First-principles data

Q: What does r²SCAN give for Cs substituting for Ba in cubic perovskite BaNbO$_{3}$ (1 of 8 replaced)?
A: The lattice constant a is 4.101 Å, the mean distance from the doped site to its 12 nearest neighbours is 2.964 Å and the change in volume per atom is 0.066 %.